Within PBEsol on rescaled r2SCAN geometries, cleavage along a (100) plane doped with Zr at Ti sites in cubic titanium nitride TiN (No. 225) (2.79 Zr per nm² or 1 per 4 primitive cells of the plane, neutral cell, cut between atomic planes 2.12 Å apart, with Ti and N outermost on both sides) (remark: not checked against measurements) is found to have a segregation energy per Zr atom from the bulk to the relaxed fracture surface (negative for an embrittler) of -0.49 eV, a relative change in relaxed work of separation with respect to the pure crystal of -7.5 % and an ideal work of separation to form two relaxed surfaces of 2.75 J m⁻².